Simulation summary

Q: What does PBEsol give for SrMgGaGe2 [I-4m2]?
A: The basal-plane ρλ is 33.02 10⁻¹⁶ Ω m², the product of resistivity and electron mean free path along the c direction is 9.486 10⁻¹⁶ Ω m², the Poisson's ratio (Voigt–Reuss–Hill average) is 0.317, the longitudinal wave speed cL in a polycrystal is 4.050 km/s, the vt (polycrystal) is 2.096 km/s and the ΘD (elastic) is 249.5 K.

Q: What does r2SCAN give for ZrGe [P6_3/mmc]?
A: The basal-plane ρλ is 49.12 10⁻¹⁶ Ω m² and the product of resistivity and electron mean free path along the c direction is 34.23 10⁻¹⁶ Ω m².

Q: What does PBEsol give for Ti2Rh [I4/mmm]?
A: The basal-plane ρλ is 12.46 10⁻¹⁶ Ω m² and the product of resistivity and electron mean free path along the c direction is 20.43 10⁻¹⁶ Ω m².

Q: What does r2SCAN+rVV10 give for PtNiAl2 [I-4m2]?
A: The basal-plane ρλ is 11.55 10⁻¹⁶ Ω m² and the product of resistivity and electron mean free path along the c direction is 20.02 10⁻¹⁶ Ω m².